Calculated properties

crystal; system; functional; remark; result
amorphous gallium-zinc oxide (1:1 Ga:Zn); "O atom (bonded to 2 Ga and 1 Zn; 2.92 Å from the defect) at an O vacancy holding one H (charge +1; as H on metal; the missing O was bonded to 2 Ga and 1 Zn; nearest metals Ga at 1.8 Å, Zn at 2.0 Å, Ga at 3.1 Å, Ga at 3.5 Å and Zn at 3.6 Å)"; HSE06 on r2SCAN geometries; "such values missed their lab check; a learned potential made the glass"; ¹⁷O C_Q 4.69 MHz
amorphous indium-zinc oxide (1:5 In:Zn); "O atom (bonded to 4 Zn; 3.15 Å from the defect) at an O vacancy (charge 0; the missing O was bonded to 4 Zn; nearest metals Zn at 1.7 Å, Zn at 1.8 Å, Zn at 1.9 Å, Zn at 2.1 Å and Zn at 3.2 Å)"; HSE06 on r2SCAN geometries; "such values missed their lab check; a learned potential made the glass; it may ionize in a larger cell"; ¹⁷O C_Q -3.07 MHz
amorphous In-Ga-Zn oxide (In:Ga:Zn = 2:1:3); O atom (bonded to 4 Zn at 1.90 to 2.14 Å), defect-free, quenched sample 5; r2SCAN; "such values missed their lab check; a learned potential made the glass"; "¹⁷O C_Q -2.76 MHz; EFG tensor asymmetry 0.54"
amorphous indium-gallium oxide (1:1 In:Ga); "O atom (bonded to 2 In and 2 Ga; 3.62 Å from the defect) at an O vacancy holding one H (charge -1; as H on metal; the missing O was bonded to 3 In and 1 Ga; nearest metals In at 1.6 Å, Ga at 1.7 Å, In at 2.4 Å, In at 2.4 Å and Ga at 3.6 Å)"; r2SCAN; "such values missed their lab check; a learned potential made the glass; metals trap two of the electrons, and in HSE06 such forms are almost never as stable as charge +1"; "¹⁷O C_Q 3.64 MHz; EFG tensor asymmetry 0.14"
a-InGaZnO4 at a low density of 5.53 g/cm³; "O atom (bonded to 1 Ga and 2 Zn; 3.67 Å from the defect) at an O vacancy with one H 2.6 Å away (charge -1; as H on metal; the missing O was bonded to 2 In and 1 Zn; the metals nearest to the vacant site are In at 1.5 Å, In at 1.9 Å, Zn at 3.3 Å, Zn at 3.4 Å and Zn at 3.5 Å)"; HSE06 on r2SCAN geometries; "such values missed their lab check; a learned potential made the glass; the structure isn't a minimum in HSE06; metals trap two of the electrons, and in HSE06 such forms are almost never as stable as charge +1"; ¹⁷O C_Q -4.80 MHz
amorphous In-Ga oxide (In:Ga = 2:1); "O atom (bonded to 3 In and 1 Ga; 3.49 Å from the defect) at an O vacancy holding one H (charge +1; as H on metal; the missing O was bonded to 1 In and 2 Ga; nearest metals Ga at 1.8 Å, Ga at 2.0 Å, In at 2.6 Å, In at 3.3 Å and In at 3.3 Å)"; r2SCAN; "such values missed their lab check; a learned potential made the glass"; "¹⁷O C_Q -3.67 MHz; EFG tensor asymmetry 0.44"
amorphous indium-zinc oxide (1:1 In:Zn); "O atom (bonded to 1 In and 3 Zn; 2.80 Å from the defect) at an O vacancy holding one H (charge -1; as H on metal; the missing O was bonded to 1 In and 3 Zn; nearest metals Zn at 2.2 Å, Zn at 2.2 Å, Zn at 2.2 Å, In at 2.3 Å and Zn at 2.7 Å)"; r2SCAN; "such values missed their lab check; a learned potential made the glass; it may ionize in a larger cell; metals trap two of the electrons, and in HSE06 such forms are almost never as stable as charge +1; the sign means little, as η is near 1"; "¹⁷O C_Q 2.57 MHz; EFG tensor asymmetry 0.99"
amorphous mixed oxide of indium, gallium and zinc in the atomic proportions 3:2:1; "O atom (bonded to 2 In and 1 Ga; 3.11 Å from the defect) at an O vacancy holding one H (charge -1; as H on metal; the missing O was bonded to 2 In and 1 Ga; nearest metals Ga at 1.7 Å, In at 1.8 Å, In at 2.2 Å, Ga at 3.1 Å and Ga at 3.4 Å)"; r2SCAN; "such values missed their lab check; a learned potential made the glass; it may ionize in a larger cell; metals trap two of the electrons, and in HSE06 such forms are almost never as stable as charge +1"; "¹⁷O C_Q 4.54 MHz; EFG tensor asymmetry 0.51"
amorphous gallium-zinc oxide (5:1 Ga:Zn); "O atom (bonded to 2 Ga; 3.63 Å from the defect) at an O vacancy (charge 0; the missing O was bonded to 3 Ga; nearest metals Ga at 1.5 Å, Ga at 1.6 Å, Ga at 2.1 Å, Ga at 3.6 Å and Ga at 3.7 Å)"; HSE06 on r2SCAN geometries; "such values missed their lab check; a learned potential made the glass"; ¹⁷O C_Q 4.85 MHz
amorphous mixed oxide of indium, gallium and zinc in the atomic proportions 2:1:1; "O atom (bonded to 3 In; to 3 In and 1 Zn without the defect; 2.42 Å from the defect) at an O vacancy (charge +2; the missing O was bonded to 3 In and 1 Zn; nearest metals In at 2.2 Å, In at 2.4 Å, In at 2.4 Å, Zn at 2.9 Å and Ga at 3.5 Å)"; LAK on r2SCAN geometries; "such values missed their lab check; a learned potential made the glass; includes a lasting rearrangement of the glass"; ¹⁷O C_Q 5.63 MHz
amorphous mixed oxide of indium, gallium and zinc in the atomic proportions 1:1:2; O atom (bonded to 2 In and 2 Zn at 1.97 to 2.16 Å), no defects, quench #7; r2SCAN; "such values missed their lab check; a learned potential made the glass; the sign means little, as η is near 1"; "¹⁷O C_Q -3.02 MHz; EFG tensor asymmetry 0.96"
amorphous gallium-zinc oxide (2:1 Ga:Zn); "O atom (bonded to 2 Ga and 1 Zn; 2.49 Å from the defect) at interstitial H (charge -1; as a hydroxyl; nearest metals Ga at 2.3 Å, Zn at 2.5 Å, Ga at 2.7 Å, Zn at 2.8 Å and Ga at 2.9 Å)"; HSE06 on r2SCAN geometries; "such values missed their lab check; a learned potential made the glass; metals trap two of the electrons"; ¹⁷O C_Q 6.30 MHz
amorphous mixed oxide of indium, gallium and zinc in the atomic proportions 3:1:1; "O atom (bonded to 3 In and 1 Ga; 2.87 Å from the defect) at an O vacancy (charge +2; the missing O was bonded to 3 In; nearest metals In at 2.2 Å, In at 2.5 Å, In at 3.1 Å, Ga at 3.5 Å and In at 3.5 Å)"; LAK on r2SCAN geometries; "such values missed their lab check; a learned potential made the glass"; ¹⁷O C_Q -2.97 MHz
amorphous indium-zinc oxide (5:1 In:Zn); "O atom (bonded to 2 In and 2 Zn; 3.09 Å from the defect) at an O vacancy holding two H (charge +2; as one H on metal and a hydroxyl; the missing O was bonded to 2 In and 1 Zn; nearest metals Zn at 1.8 Å, In at 2.2 Å, In at 2.5 Å, In at 3.4 Å and In at 3.4 Å)"; LAK on r2SCAN geometries; "such values missed their lab check; a learned potential made the glass; the sign means little, as η is near 1"; ¹⁷O C_Q -1.19 MHz
glassy Ga2O3; "O atom (bonded to 3 Ga; 2.91 Å from the defect) (the lower in coupling of 2 such) at interstitial H (charge -1; as H on metal; nearest metals Ga at 1.5 Å, Ga at 2.5 Å, Ga at 2.8 Å, Ga at 3.2 Å and Ga at 3.4 Å)"; LAK on r2SCAN geometries; "such values missed their lab check; a learned potential made the glass; usually not the lowest form at this charge"; ¹⁷O C_Q 4.95 MHz
amorphous In-Ga-Zn oxide (In:Ga:Zn = 1:3:2); "O atom (bonded to 3 Ga; 3.17 Å from the defect) at an O vacancy holding one H (charge -1; as H on metal; the missing O was bonded to 2 Ga and 1 Zn; nearest metals Ga at 1.5 Å, Ga at 1.7 Å, Zn at 2.3 Å, Ga at 3.2 Å and Ga at 3.3 Å)"; r2SCAN; "such values missed their lab check; a learned potential made the glass; metals trap two of the electrons, and in HSE06 such forms are almost never as stable as charge +1"; "¹⁷O C_Q 4.67 MHz; EFG tensor asymmetry 0.36"
amorphous mixed oxide of indium, gallium and zinc in the atomic proportions 1:4:1; "O atom (bonded to 1 In and 2 Ga; 2.99 Å from the defect) at interstitial H (charge -1; as a hydroxyl; nearest metals Ga at 2.5 Å, Ga at 2.5 Å, Ga at 2.7 Å, Ga at 2.9 Å and Zn at 2.9 Å)"; HSE06 on r2SCAN geometries; "such values missed their lab check; a learned potential made the glass; metals trap two of the electrons, and in HSE06 such forms are almost never as stable as charge +1; includes a lasting rearrangement of the glass"; ¹⁷O C_Q 4.50 MHz
amorphous In-Ga-Zn oxide (In:Ga:Zn = 5:1:3); O atom (bonded to 4 In at 2.02 to 2.23 Å), defect-free, quenched sample 5; r2SCAN; "such values missed their lab check; a learned potential made the glass"; "¹⁷O C_Q -2.30 MHz; EFG tensor asymmetry 0.44"
amorphous indium-gallium oxide (1:5 In:Ga); "O atom (bonded to 1 In and 2 Ga; 3.16 Å from the defect) at interstitial H (charge +1; as a hydroxyl; nearest metals Ga at 2.4 Å, Ga at 2.5 Å, Ga at 2.9 Å, In at 3.0 Å and Ga at 3.1 Å)"; HSE06 on r2SCAN geometries; "such values missed their lab check; a learned potential made the glass; includes a lasting rearrangement of the glass"; ¹⁷O C_Q 4.91 MHz
amorphous mixed oxide of indium, gallium and zinc in the atomic proportions 4:1:1; "O atom (bonded to 1 In and 2 Ga; 2.88 Å from the defect) at an O vacancy (charge 0; the missing O was bonded to 2 In and 1 Ga; nearest metals Ga at 1.6 Å, In at 1.8 Å, In at 2.5 Å, In at 3.3 Å and In at 3.5 Å)"; r2SCAN; "such values missed their lab check; a learned potential made the glass"; "¹⁷O C_Q 4.87 MHz; EFG tensor asymmetry 0.56"
amorphous indium-zinc oxide (2:1 In:Zn); "O atom (bonded to 4 In; 2.74 Å from the defect) at interstitial H (charge -1; as H on metal; nearest metals In at 1.9 Å, In at 2.0 Å, Zn at 2.9 Å, In at 3.1 Å and In at 3.1 Å)"; HSE06 on r2SCAN geometries; "such values missed their lab check; a learned potential made the glass; usually not the lowest form at this charge"; ¹⁷O C_Q 1.73 MHz
amorphous indium-gallium oxide (1:2 In:Ga); O atom (bonded to 3 In and 1 Ga at 1.89 to 2.36 Å), no defects, quench #4; HSE06 on r2SCAN geometries; "such values missed their lab check; a learned potential made the glass; the sign means little, as η is near 1"; ¹⁷O C_Q -3.09 MHz
amorphous gallium-zinc oxide (1:2 Ga:Zn); "O atom (neighbours Ga at 1.93 Å (which has 3 O), Zn at 1.94 Å (4 O), Zn at 1.99 Å (4 O), Zn at 2.04 Å (3 O); 2.41 Å from the defect) at an O vacancy holding two H (charge 0; as two H on metals; the missing O was bonded to 1 Ga and 3 Zn; nearest metals Ga at 1.7 Å, Zn at 2.2 Å, Zn at 2.4 Å, Zn at 2.5 Å and Zn at 3.3 Å)"; HSE06 on r2SCAN geometries; "such values missed their lab check; a learned potential made the glass; includes a lasting rearrangement of the glass"; "¹⁷O C_Q -2.53 MHz; EFG tensor asymmetry 0.35"
amorphous In-Ga-Zn oxide (In:Ga:Zn = 2:3:1); "O atom (bonded to 1 In, 1 Ga and 1 Zn; 3.77 Å from the defect) at an O vacancy (charge +2; the missing O was bonded to 2 In, 1 Ga and 1 Zn; nearest metals In at 2.3 Å, Zn at 2.3 Å, In at 2.9 Å, Ga at 2.9 Å and Ga at 3.4 Å)"; LAK on r2SCAN geometries; "such values missed their lab check; a learned potential made the glass; the sign means little, as η is near 1"; ¹⁷O C_Q 3.28 MHz